Relaxed structures from a DFT study of interstitial O near the interface of amorphous Al2O3 on bixbyite In2O3(001)

They can include metastable forms and reference structures, such as a clean host or a free molecule. Learned potentials proposed many of the starting structures, and made any amorphous part.

A periodic cell (Al44In48O139), relaxed in r2SCAN:
231
Lattice="10.1571 0 0 0 10.1571 0 0 0 26.5713" pbc="T T T"
O 9.65 3.162 0.011
O 6.735 4.075 0.069
O 1.972 4.506 0.101
O 3.865 9.382 0.424
In 0.149 4.941 1.005
In 0.184 9.753 1.023
In 5.229 5.399 1.062
In 2.596 7.786 1.112
In 7.948 2.678 1.169
In 2.793 2.809 1.155
In 7.645 7.668 1.153
In 5.272 0.488 1.324
O 9.322 1.19 2.086
O 6.349 9.05 2.139
O 4.25 4 2.22
O 1.191 6.405 2.164
O 3.996 6.743 2.384
O 8.819 4.123 2.494
O 6.736 6.252 2.478
O 9.081 8.607 2.472
O 1.661 9.178 2.471
O 3.662 1.326 2.569
O 6.526 1.707 2.618
O 1.426 3.607 2.605
In 7.85 0.084 3.331
In 2.678 5.212 3.326
In 5.52 7.696 3.647
In 10.024 2.67 3.662
In 0.471 7.738 3.687
In 4.932 2.662 3.761
In 2.665 0.155 4.012
In 7.787 5.203 4.019
O 4.016 8.71 4.748
O 1.361 1.711 4.842
O 6.454 3.66 4.825
O 9.096 6.787 4.808
O 8.766 1.26 4.858
O 3.669 4.124 4.912
O 1.733 6.336 4.891
O 6.798 9.166 4.852
O 6.33 6.418 5.235
O 1.257 9.104 5.236
O 4.108 1.329 5.293
O 9.222 4.018 5.253
In 0.158 0.495 6.227
In 2.7 2.701 6.237
In 7.794 2.688 6.217
In 5.234 4.89 6.238
In 0.155 5.571 6.226
In 2.684 7.767 6.214
In 7.753 7.764 6.209
In 5.241 9.95 6.194
O 6.348 1.356 7.173
O 1.278 4.046 7.215
O 4.111 6.435 7.2
O 9.183 9.116 7.176
O 3.648 9.205 7.543
O 1.721 1.284 7.586
O 9.123 1.728 7.646
O 6.812 4.119 7.559
O 8.738 6.359 7.559
O 6.416 8.745 7.625
O 4.034 3.667 7.68
O 1.343 6.814 7.653
In 7.755 0.166 8.396
In 2.69 5.248 8.436
In 4.864 7.801 8.749
In 0.502 2.709 8.764
In 5.585 2.706 8.768
In 9.955 7.79 8.756
In 2.686 0.174 9.1
In 7.769 5.256 9.091
O 6.419 6.839 9.838
O 6.801 1.292 9.938
O 4.018 1.752 9.931
O 9.123 3.68 9.872
O 1.329 8.774 9.883
O 8.725 9.225 9.936
O 1.716 4.143 9.991
O 3.636 6.396 9.969
O 6.368 4.08 10.309
O 9.193 6.45 10.334
O 4.091 9.168 10.317
O 1.255 1.379 10.358
In 5.195 0.554 11.316
In 2.675 2.702 11.343
In 7.792 2.733 11.274
In 0.143 4.901 11.302
In 5.255 5.632 11.28
In 2.679 7.842 11.293
In 7.728 7.81 11.277
In 0.117 10.014 11.298
O 4.132 4.067 12.173
O 6.281 9.158 12.223
O 1.232 6.456 12.334
O 9.187 1.399 12.375
O 6.421 1.842 12.619
O 6.802 6.394 12.612
O 9.093 8.789 12.646
O 8.758 4.147 12.653
O 4.025 6.909 12.685
O 1.679 9.216 12.656
O 3.614 1.345 12.849
O 1.367 3.679 12.77
In 7.676 0.166 13.41
In 2.731 5.307 13.384
In 4.925 2.795 13.824
In 0.402 7.763 13.801
In 9.983 2.773 13.928
In 5.498 7.793 13.923
In 7.878 5.351 14.162
In 2.531 0.117 14.269
O 3.895 4.362 14.829
O 8.921 7.02 14.898
O 6.96 9.015 14.864
O 4.136 9.111 15.002
O 1.056 1.474 15.105
O 6.717 3.624 15.05
O 8.669 1.169 15.191
O 5.782 1.319 15.174
O 2.093 6.339 15.225
O 6.112 6.209 15.261
O 9.353 4.205 15.375
O 1.089 8.965 15.427
Al 7.246 2.057 15.767
Al 7.97 8.12 15.924
Al 4.747 0.238 16.056
Al 10.12 0.228 16.097
Al 5.974 4.765 16.212
O 3.323 1.245 16.312
Al 3.082 5.012 16.286
O 1.632 3.953 16.449
Al 1.707 7.393 16.642
Al 1.887 2.16 16.762
Al 0.071 4.831 16.758
O 9.101 9.105 16.905
O 4.618 4.123 17.157
O 0.179 6.559 17.243
O 7.001 7.675 17.326
O 7.436 4.914 17.351
O 0.58 1.15 17.547
O 7.31 2.137 17.53
O 5.622 10.029 17.507
O 3.042 6.298 17.562
O 1.417 8.619 17.959
Al 9.822 8.156 18.312
Al 7.989 3.543 18.41
O 9.769 4.016 18.379
Al 7.407 6.345 18.354
O 2.392 2.842 18.528
Al 5.844 8.482 18.453
Al 4.12 3.252 18.596
Al 6.51 0.91 18.687
O 4.168 8.268 18.937
O 5.89 6.52 19.205
Al 0.706 0.747 19.284
Al 3.801 6.45 19.27
Al 2.552 8.786 19.27
O 4.98 1.853 19.378
O 8.724 6.999 19.377
Al 1.069 3.614 19.477
O 6.811 9.463 19.55
O 9.714 9.545 19.611
O 6.864 3.965 19.686
O 4.163 4.609 19.71
O 2.399 0.302 19.772
O 7.677 1.501 19.998
O 2.158 7.25 20.03
O 0.249 2.213 20.221
Al 5.859 5.312 20.601
Al 8.202 9.915 20.636
O 1.798 4.719 20.664
Al 3.912 1.012 20.767
Al 6.463 2.597 20.895
O 4.352 6.378 21.194
Al 8.448 6.855 21.178
Al 1.48 6.345 21.356
O 3.06 2.428 21.511
Al 3.584 4.223 21.498
Al 9.283 2.355 21.649
O 5.538 1.217 21.719
O 7.191 5.789 21.68
O 5.4 3.946 21.778
O 9.935 6.158 21.847
O 7.874 8.449 21.761
O 3.705 9.49 21.758
O 9.107 0.616 22.019
O 7.751 3.053 22.044
Al 3.962 7.739 22.212
O 0.197 3.434 22.622
O 2.276 7.307 22.653
O 1.462 0.912 22.949
Al 1.867 2.773 22.907
Al 6.822 4.21 23.113
O 2.818 4.388 23.125
Al 2.913 10.124 23.201
Al 9.825 5.057 23.345
Al 7.009 8.314 23.335
Al 10.09 0.113 23.388
Al 5.709 1.145 23.465
O 5.239 7.844 23.49
O 0.076 8.639 23.914
O 6.912 10.015 23.992
O 4.093 0.867 24.13
O 6.168 2.688 24.133
O 8.34 4.622 24.122
O 6.022 5.382 24.199
O 7.936 7.289 24.391
Al 1.619 7.647 24.365
O 0.467 6.171 24.469
O 2.628 9.139 24.588
O 1.764 2.885 24.692
O 9.459 1.052 24.794
O 3.06 6.373 24.835
Al 5.06 6.651 24.867
Al 2.718 4.455 25.027
Al 9.489 7.58 25.311
Al 7.918 0.327 25.409
Al 7.477 5.642 25.351
Al 0.491 2.138 25.632
Al 3.247 0.33 25.776
Al 5.535 2.996 25.752
O 4.311 4.263 25.783
O 3.718 6.851 26.073
O 6.218 6.769 26.291
O 0.93 8.018 26.281
O 8.609 9.088 26.287
O 6.892 1.285 26.443
O 1.602 1.009 26.532
O 4.285 1.801 26.486
O 8.833 6.26 26.553

A periodic cell (Al44In48O139, net moment 2 μB), relaxed in r2SCAN:
231
Lattice="10.1571 0 0 0 10.1571 0 0 0 26.5713" pbc="T T T"
O 6.376 3.91 0.21
O 1.886 4.456 0.27
O 3.829 9.425 0.385
In 2.621 7.726 0.971
In 7.833 2.646 1.126
In 0.023 4.94 1.078
In 7.573 7.73 1.143
In 0.183 9.811 1.071
In 5.249 0.526 1.266
In 2.646 2.748 1.264
In 5.341 5.38 1.314
O 9.277 1.219 2.097
O 1.15 6.406 2.144
O 6.279 9.061 2.141
O 4.14 3.998 2.249
O 3.977 6.754 2.352
O 1.68 9.143 2.432
O 8.695 4.111 2.483
O 6.779 6.321 2.545
O 9.04 8.636 2.473
O 3.626 1.306 2.563
O 6.466 1.696 2.634
O 1.324 3.613 2.7
In 7.797 0.092 3.335
In 2.615 5.219 3.329
In 9.936 2.651 3.693
In 0.449 7.744 3.66
In 5.486 7.736 3.681
In 4.884 2.651 3.774
In 2.629 0.131 4.007
In 7.77 5.206 4.076
O 1.318 1.686 4.841
O 6.414 3.658 4.828
O 9.079 6.794 4.812
O 3.976 8.707 4.765
O 8.71 1.25 4.876
O 3.629 4.123 4.919
O 1.702 6.343 4.887
O 6.76 9.17 4.862
O 6.295 6.421 5.248
O 1.22 9.092 5.225
O 4.068 1.317 5.29
O 9.182 4.015 5.269
In 0.13 0.484 6.235
In 2.659 2.692 6.234
In 7.75 2.682 6.238
In 5.194 4.884 6.247
In 0.135 5.573 6.232
In 2.647 7.764 6.225
In 7.73 7.766 6.22
In 5.204 9.953 6.216
O 6.313 1.352 7.187
O 1.247 4.04 7.21
O 4.079 6.431 7.201
O 9.158 9.109 7.181
O 3.619 9.197 7.547
O 1.696 1.272 7.589
O 9.095 1.72 7.648
O 6.78 4.119 7.56
O 8.713 6.354 7.558
O 6.39 8.744 7.63
O 4.003 3.654 7.681
O 1.317 6.807 7.656
In 7.732 0.16 8.409
In 2.667 5.238 8.44
In 0.483 2.698 8.769
In 5.557 2.704 8.783
In 4.845 7.788 8.756
In 9.935 7.785 8.766
In 2.668 0.166 9.11
In 7.754 5.247 9.096
O 6.407 6.831 9.838
O 6.781 1.285 9.947
O 4.004 1.734 9.93
O 9.105 3.671 9.865
O 1.317 8.762 9.885
O 8.712 9.219 9.939
O 1.702 4.128 9.985
O 3.62 6.383 9.967
O 6.358 4.069 10.306
O 9.182 6.441 10.333
O 4.082 9.155 10.317
O 1.245 1.369 10.36
In 5.186 0.538 11.329
In 2.675 2.688 11.347
In 7.778 2.721 11.279
In 0.134 4.89 11.3
In 5.245 5.618 11.283
In 2.673 7.828 11.299
In 7.718 7.804 11.282
In 0.113 10.005 11.305
O 4.136 4.041 12.16
O 6.277 9.145 12.236
O 1.227 6.442 12.339
O 9.173 1.385 12.37
O 6.419 1.826 12.638
O 8.747 4.133 12.635
O 6.799 6.381 12.607
O 9.09 8.783 12.643
O 1.356 3.665 12.747
O 4.03 6.892 12.679
O 1.685 9.206 12.652
O 3.632 1.313 12.84
In 7.671 0.153 13.429
In 2.737 5.282 13.369
In 0.399 7.761 13.797
In 4.93 2.747 13.862
In 9.986 2.752 13.912
In 5.512 7.765 13.936
In 7.879 5.339 14.147
In 2.581 0.076 14.274
O 3.836 4.264 14.797
O 8.914 7.016 14.876
O 6.976 8.995 14.884
O 4.168 9.055 15.026
O 1.086 1.447 15.051
O 6.738 3.596 15.078
O 8.698 1.163 15.197
O 5.822 1.262 15.22
O 2.194 6.326 15.22
O 9.365 4.211 15.325
O 6.107 6.171 15.253
O 1.127 8.94 15.415
Al 7.271 2.033 15.792
Al 8.004 8.119 15.947
Al 0.005 0.216 16.069
Al 4.795 0.158 16.107
O 3.365 1.199 16.244
Al 6.045 4.761 16.248
Al 3.094 4.963 16.267
O 1.63 3.915 16.4
Al 1.753 7.358 16.631
Al 1.941 2.135 16.686
Al 0.092 4.831 16.699
O 9.165 9.1 16.896
O 4.652 4.1 17.101
O 0.191 6.563 17.157
O 7.473 4.911 17.384
O 7.055 7.666 17.351
O 0.655 1.138 17.494
O 7.329 2.112 17.561
O 2.906 6.159 17.616
O 5.577 9.946 17.624
O 1.542 8.571 17.965
O 9.797 4.002 18.3
Al 9.946 8.169 18.296
O 2.477 2.8 18.448
Al 8.036 3.526 18.418
Al 7.578 6.368 18.37
Al 4.197 3.218 18.547
Al 5.867 8.348 18.617
Al 6.554 0.861 18.724
O 4.156 8.034 19.038
Al 0.832 0.779 19.228
Al 1.127 3.629 19.326
O 5.079 1.877 19.405
Al 3.335 6.242 19.392
O 6.198 6.634 19.372
O 8.947 6.978 19.35
Al 2.606 8.75 19.367
O 9.837 9.596 19.534
O 4.339 4.581 19.634
O 6.913 9.459 19.598
O 2.506 0.318 19.746
O 7.012 4.008 19.761
O 7.782 1.538 20.035
O 0.332 2.246 20.141
O 1.944 4.881 20.249
O 2.017 7.336 20.226
Al 5.902 5.366 20.561
Al 8.382 9.902 20.59
Al 3.945 1.03 20.807
Al 6.49 2.62 20.905
Al 8.734 6.851 21.132
O 4.142 6.217 21.215
Al 3.673 4.288 21.415
Al 9.253 2.333 21.516
O 3.121 2.509 21.52
Al 1.712 6.195 21.632
O 5.557 1.268 21.74
O 7.304 5.897 21.665
O 8.365 8.46 21.721
O 5.471 4.012 21.796
O 3.722 9.528 21.778
O 10.082 6.057 21.942
O 9.217 0.63 21.994
O 7.752 3.024 22.112
O 5.908 7.891 22.11
Al 4.079 7.723 22.233
O 0.147 3.392 22.503
O 2.488 4.679 22.726
Al 1.833 2.864 22.823
O 2.365 7.41 22.822
O 1.523 0.981 22.97
Al 7.242 8.407 23.121
Al 6.843 4.133 23.203
Al 2.931 10.108 23.229
Al 0.013 0.115 23.387
Al 9.926 4.95 23.378
Al 5.727 1.148 23.477
O 4.729 7.737 23.923
O 6.979 10.04 23.904
O 0.095 8.609 23.967
O 8.375 4.703 24.139
O 6.068 5.439 24.132
O 4.131 0.853 24.157
O 6.111 2.711 24.196
O 7.954 7.427 24.375
O 0.802 5.876 24.546
Al 1.735 7.685 24.518
O 1.632 3.141 24.608
O 2.458 9.332 24.693
O 9.478 1.062 24.783
Al 4.745 6.265 24.996
Al 2.275 4.851 25.166
Al 7.455 5.893 25.186
O 4.076 4.527 25.343
Al 7.92 0.344 25.372
Al 9.44 7.793 25.397
O 3.018 6.718 25.531
Al 0.447 2.249 25.589
Al 5.204 3.185 25.644
Al 3.198 0.425 25.779
O 6.013 6.657 26.323
O 8.575 9.143 26.315
O 0.834 8.077 26.353
O 6.886 1.138 26.492
O 4.155 1.945 26.463
O 8.752 6.352 26.503
O 1.553 1.153 26.551
O 9.53 3.211 26.55

A periodic cell (Al44In48O139, charge -2), relaxed in r2SCAN:
231
Lattice="10.1571 0 0 0 10.1571 0 0 0 26.5713" pbc="T T T"
O 6.355 3.888 0.247
O 1.885 4.507 0.259
O 3.814 9.481 0.382
In 2.623 7.753 0.921
In 0.006 4.968 1.027
In 0.162 9.814 1.018
In 7.825 2.643 1.114
In 7.537 7.746 1.088
In 5.245 0.563 1.245
In 2.644 2.779 1.202
In 5.314 5.391 1.277
O 9.278 1.213 2.104
O 1.13 6.411 2.143
O 6.259 9.077 2.142
O 4.124 4.023 2.251
O 3.953 6.778 2.347
O 1.66 9.16 2.42
O 8.699 4.116 2.479
O 6.761 6.329 2.539
O 9.014 8.634 2.456
O 3.613 1.336 2.551
O 6.459 1.705 2.657
O 1.336 3.603 2.689
In 7.788 0.09 3.312
In 2.596 5.231 3.298
In 0.432 7.757 3.628
In 9.935 2.655 3.663
In 5.475 7.74 3.654
In 4.867 2.667 3.754
In 2.618 0.141 3.975
In 7.76 5.214 4.05
O 1.308 1.691 4.841
O 6.402 3.667 4.829
O 9.074 6.8 4.811
O 3.971 8.716 4.762
O 8.704 1.25 4.872
O 3.615 4.135 4.922
O 1.693 6.348 4.882
O 6.757 9.174 4.865
O 6.285 6.427 5.249
O 1.212 9.096 5.217
O 4.06 1.323 5.285
O 9.173 4.019 5.263
In 0.121 0.486 6.22
In 2.652 2.696 6.222
In 7.744 2.681 6.221
In 5.187 4.885 6.237
In 0.129 5.576 6.216
In 2.64 7.767 6.209
In 7.722 7.767 6.21
In 5.198 9.954 6.202
O 6.309 1.35 7.187
O 1.238 4.041 7.21
O 4.071 6.431 7.203
O 9.154 9.109 7.183
O 3.615 9.193 7.548
O 1.692 1.27 7.589
O 9.089 1.72 7.646
O 6.775 4.115 7.562
O 8.707 6.354 7.559
O 6.384 8.743 7.633
O 3.998 3.652 7.684
O 1.312 6.808 7.653
In 7.73 0.156 8.409
In 2.66 5.238 8.438
In 0.48 2.692 8.767
In 5.554 2.699 8.783
In 4.841 7.784 8.756
In 9.93 7.781 8.767
In 2.663 0.159 9.111
In 7.752 5.239 9.097
O 6.403 6.825 9.844
O 6.777 1.277 9.947
O 4.003 1.723 9.93
O 9.101 3.659 9.868
O 1.316 8.751 9.891
O 8.708 9.21 9.944
O 1.699 4.119 9.982
O 3.617 6.379 9.971
O 6.359 4.061 10.31
O 9.179 6.43 10.334
O 4.083 9.148 10.321
O 1.241 1.358 10.361
In 5.186 0.527 11.345
In 7.778 2.705 11.292
In 0.129 4.876 11.307
In 5.245 5.609 11.296
In 2.677 7.821 11.316
In 7.717 7.793 11.298
In 0.117 9.99 11.325
In 2.675 2.676 11.354
O 4.133 4.034 12.157
O 1.224 6.431 12.343
O 6.278 9.132 12.256
O 9.167 1.365 12.377
O 6.416 1.811 12.641
O 8.747 4.119 12.638
O 6.802 6.364 12.616
O 1.344 3.648 12.735
O 4.036 6.878 12.693
O 9.096 8.758 12.652
O 1.695 9.195 12.66
O 3.63 1.294 12.837
In 2.727 5.267 13.379
In 7.667 0.121 13.467
In 0.403 7.739 13.83
In 4.922 2.722 13.887
In 9.996 2.729 13.933
In 5.516 7.736 13.983
In 7.881 5.317 14.165
In 2.591 0.06 14.309
O 3.759 4.186 14.788
O 8.921 6.985 14.898
O 7.002 8.937 14.919
O 1.088 1.431 15.059
O 6.717 3.583 15.055
O 4.188 9.04 15.05
O 8.698 1.13 15.19
O 5.835 1.213 15.2
O 2.209 6.323 15.219
O 9.348 4.17 15.337
O 6.113 6.131 15.273
O 1.122 8.941 15.407
Al 7.273 2.027 15.763
Al 8.013 8.065 16.021
Al 0.011 0.174 16.093
Al 4.816 0.137 16.154
O 3.372 1.18 16.233
Al 6.114 4.739 16.309
Al 3.087 4.921 16.279
O 1.597 3.897 16.395
Al 1.949 2.124 16.716
Al 1.767 7.283 16.682
Al 0.033 4.762 16.767
O 9.192 9.051 16.934
O 4.666 4.102 17.078
O 0.193 6.504 17.186
O 7.539 4.861 17.409
O 7.09 7.603 17.433
O 0.661 1.106 17.498
O 7.287 2.138 17.491
O 2.914 6.121 17.622
O 5.613 9.949 17.67
O 1.556 8.521 17.965
O 2.502 2.826 18.428
O 9.802 3.943 18.367
Al 9.966 8.077 18.354
Al 7.577 6.275 18.478
Al 4.219 3.264 18.559
Al 8.024 3.404 18.58
Al 6.61 0.929 18.707
Al 5.946 8.373 18.764
O 4.19 8.023 18.99
Al 0.843 0.724 19.229
O 5.107 1.925 19.371
Al 1.159 3.602 19.382
Al 3.404 6.264 19.404
O 8.963 6.906 19.439
Al 2.651 8.75 19.36
O 6.248 6.693 19.49
O 7.105 9.586 19.544
O 2.551 0.333 19.63
O 4.32 4.626 19.629
O 9.91 9.5 19.589
O 6.93 4.158 19.747
O 7.865 1.898 19.843
O 0.395 2.177 20.145
O 2.064 7.333 20.215
O 1.958 4.868 20.302
Al 5.931 5.466 20.713
Al 8.465 9.612 20.692
Al 3.932 1.046 20.802
Al 6.444 2.723 20.88
O 4.183 6.242 21.257
Al 8.688 6.71 21.272
Al 9.192 2.309 21.408
Al 3.653 4.312 21.413
O 3.079 2.524 21.497
O 5.819 8.395 21.647
O 5.549 1.318 21.674
Al 1.784 6.252 21.664
O 3.552 9.64 21.742
O 5.426 4.023 21.816
O 7.341 5.729 21.837
O 8.35 8.312 21.846
O 9.14 0.599 21.919
O 0.011 6.068 21.984
O 7.726 2.978 22.098
Al 4.263 7.848 22.224
O 0.114 3.388 22.402
Al 1.782 2.875 22.786
O 2.484 4.69 22.764
O 2.491 7.449 22.845
O 1.419 1.02 23
Al 6.945 4.224 23.122
Al 6.797 8.261 23.094
Al 2.848 0.01 23.215
Al 10.072 0.113 23.351
Al 5.71 1.161 23.416
Al 10.013 4.929 23.372
O 5.081 7.682 23.847
O 0.13 8.627 23.945
O 6.874 10.018 23.909
O 4.074 0.936 24.099
O 6.153 2.688 24.177
O 8.472 4.692 24.156
O 6.11 5.301 24.276
O 7.894 7.437 24.36
Al 1.774 7.721 24.49
O 1.517 3.218 24.573
O 0.828 5.941 24.555
O 2.471 9.369 24.698
O 9.402 1.06 24.757
Al 4.796 6.345 24.959
Al 2.281 4.903 25.142
Al 7.52 5.882 25.164
Al 7.837 0.312 25.323
Al 9.418 7.808 25.314
O 4.056 4.57 25.352
Al 0.389 2.246 25.538
O 3.054 6.777 25.534
Al 5.236 3.26 25.56
Al 3.215 0.473 25.739
O 8.561 9.14 26.285
O 4.171 1.99 26.43
O 6.02 6.695 26.361
O 0.812 8.108 26.353
O 6.907 1.101 26.543
O 1.539 1.194 26.509
O 8.768 6.354 26.497
O 9.526 3.2 26.568

A periodic cell (Al44In48O139, charge +2), relaxed in r2SCAN:
231
Lattice="10.1571 0 0 0 10.1571 0 0 0 26.5713" pbc="T T T"
O 6.737 4.138 0.066
O 2.229 4.567 0.122
O 3.784 9.29 0.415
In 0.216 4.894 0.966
In 2.49 7.475 0.966
In 0.247 9.789 1.061
In 2.777 2.747 1.154
In 8.021 2.714 1.188
In 5.337 5.382 1.241
In 7.646 7.723 1.221
In 5.347 0.556 1.302
O 9.364 1.218 2.061
O 6.308 9.084 2.124
O 4.295 3.911 2.173
O 1.137 6.337 2.155
O 3.972 6.689 2.312
O 1.766 9.066 2.356
O 3.704 1.258 2.499
O 8.852 4.156 2.475
O 6.776 6.294 2.529
O 9.11 8.652 2.478
O 6.585 1.735 2.591
O 1.431 3.59 2.553
In 2.683 5.164 3.348
In 7.876 0.105 3.365
In 10.052 2.682 3.696
In 0.496 7.728 3.688
In 5.524 7.715 3.691
In 4.967 2.633 3.781
In 2.692 0.108 3.976
In 7.829 5.205 4.067
O 4.015 8.687 4.738
O 8.799 1.274 4.849
O 1.405 1.69 4.798
O 6.486 3.656 4.811
O 9.118 6.795 4.802
O 6.807 9.163 4.833
O 3.7 4.093 4.879
O 1.752 6.328 4.861
O 4.126 1.297 5.244
O 9.253 4.018 5.247
O 6.345 6.414 5.233
O 1.274 9.099 5.182
In 0.188 0.485 6.234
In 2.722 2.675 6.243
In 7.812 2.69 6.246
In 2.694 7.758 6.229
In 7.773 7.763 6.231
In 5.251 9.949 6.222
In 5.254 4.885 6.257
In 0.176 5.571 6.251
O 6.362 1.356 7.162
O 1.303 4.032 7.197
O 4.12 6.426 7.189
O 9.206 9.111 7.163
O 3.655 9.202 7.53
O 1.74 1.268 7.569
O 9.147 1.72 7.632
O 6.83 4.119 7.553
O 8.751 6.348 7.552
O 1.354 6.811 7.639
O 6.427 8.742 7.616
O 4.055 3.651 7.654
In 7.772 0.165 8.41
In 2.708 5.236 8.447
In 0.514 2.705 8.776
In 5.594 2.701 8.789
In 4.875 7.795 8.765
In 9.967 7.784 8.775
In 2.694 0.168 9.115
In 7.781 5.252 9.109
O 6.431 6.835 9.834
O 6.809 1.289 9.934
O 4.022 1.749 9.928
O 9.128 3.671 9.869
O 1.342 8.767 9.883
O 8.738 9.216 9.931
O 1.723 4.134 9.984
O 3.646 6.392 9.964
O 1.262 1.37 10.349
O 6.372 4.075 10.305
O 9.205 6.444 10.332
O 4.099 9.162 10.312
In 5.197 0.55 11.33
In 7.798 2.729 11.288
In 0.15 4.895 11.315
In 5.261 5.626 11.294
In 2.684 7.837 11.306
In 7.733 7.806 11.288
In 0.123 10.011 11.311
In 2.68 2.696 11.357
O 4.133 4.063 12.181
O 6.286 9.153 12.227
O 1.237 6.453 12.343
O 9.191 1.394 12.379
O 6.422 1.836 12.623
O 6.806 6.387 12.611
O 9.095 8.784 12.648
O 8.763 4.144 12.654
O 4.029 6.905 12.687
O 1.678 9.211 12.665
O 1.371 3.675 12.775
O 3.614 1.338 12.851
In 7.678 0.159 13.424
In 2.735 5.307 13.397
In 4.923 2.791 13.833
In 0.399 7.758 13.813
In 9.984 2.766 13.935
In 5.497 7.799 13.929
In 7.881 5.349 14.165
In 2.529 0.11 14.279
O 3.911 4.384 14.846
O 8.921 7.015 14.908
O 6.957 9.013 14.879
O 6.706 3.626 15.049
O 4.13 9.111 15.01
O 1.052 1.458 15.112
O 8.665 1.166 15.201
O 5.777 1.317 15.188
O 6.128 6.232 15.269
O 2.083 6.333 15.251
O 9.339 4.192 15.381
O 1.086 8.949 15.457
Al 7.242 2.061 15.769
Al 7.955 8.103 15.94
Al 4.74 0.234 16.068
Al 10.104 0.215 16.107
Al 5.947 4.774 16.192
O 3.325 1.252 16.334
Al 3.062 5.019 16.298
O 1.621 3.944 16.457
Al 1.675 7.397 16.659
Al 1.874 2.149 16.759
Al 0.059 4.827 16.757
O 9.09 9.092 16.927
O 4.603 4.148 17.166
O 0.145 6.553 17.265
O 7.404 4.912 17.356
O 7 7.672 17.364
O 7.293 2.132 17.54
O 5.593 10.008 17.533
O 0.567 1.141 17.554
O 2.99 6.284 17.606
O 1.398 8.59 18.016
Al 9.801 8.132 18.335
Al 7.97 3.549 18.398
O 9.746 4.003 18.377
Al 7.4 6.33 18.376
O 2.375 2.835 18.543
Al 5.82 8.46 18.483
Al 4.097 3.253 18.575
Al 6.505 0.894 18.68
O 4.139 8.239 18.985
Al 0.687 0.735 19.28
Al 3.742 6.435 19.292
O 5.902 6.532 19.262
Al 2.526 8.773 19.327
O 4.981 1.878 19.377
O 8.711 6.947 19.444
Al 1.036 3.607 19.463
O 6.784 9.457 19.578
O 9.696 9.531 19.633
O 6.877 3.989 19.712
O 4.148 4.601 19.711
O 2.385 0.308 19.784
O 7.679 1.492 20.006
O 0.238 2.199 20.239
O 2.139 7.273 20.171
Al 5.83 5.307 20.604
Al 8.186 9.889 20.631
Al 3.884 1.036 20.731
O 1.744 4.72 20.656
Al 6.45 2.587 20.857
O 4.313 6.335 21.223
Al 8.418 6.799 21.234
O 3.042 2.44 21.536
Al 3.553 4.247 21.47
Al 1.47 6.304 21.478
Al 9.248 2.309 21.634
O 5.518 1.209 21.677
O 5.371 3.934 21.789
O 7.107 5.775 21.809
O 7.857 8.413 21.782
O 3.67 9.477 21.751
O 9.061 0.574 22.049
O 7.734 3.051 22.036
O 9.9 6.144 21.993
Al 3.918 7.726 22.193
O 0.121 3.386 22.682
O 2.289 7.294 22.796
O 1.395 0.932 22.944
Al 1.842 2.811 22.9
Al 6.774 4.204 23.044
Al 2.854 -0.001 23.141
O 2.744 4.497 23.054
Al 6.955 8.351 23.308
Al 10.071 0.049 23.386
Al 5.678 1.168 23.402
Al 9.793 4.978 23.421
O 5.212 7.87 23.47
O 10.149 8.533 23.949
O 4.037 0.951 24.034
O 6.877 10.052 23.984
O 6.219 2.688 24.09
O 8.169 4.764 24.137
O 5.54 5.282 24.441
O 0.822 5.79 24.524
O 7.756 7.334 24.487
Al 1.649 7.641 24.501
O 2.487 9.274 24.591
O 1.777 2.981 24.689
O 9.48 1.018 24.811
Al 2.455 4.782 24.889
Al 4.838 7.315 25.151
O 4.587 4.448 25.271
Al 7.883 0.403 25.377
O 3.154 6.779 25.404
Al 9.308 7.769 25.397
Al 7.348 5.699 25.46
Al 0.535 2.134 25.572
Al 3.302 0.386 25.651
Al 5.678 2.929 25.73
O 4.809 9.119 25.879
O 0.811 8.006 26.276
O 8.523 9.183 26.33
O 6.893 1.441 26.392
O 4.325 1.856 26.429
O 6.048 6.788 26.398
O 1.672 1.056 26.527
O 9.696 3.198 26.511
O 8.773 6.324 26.541
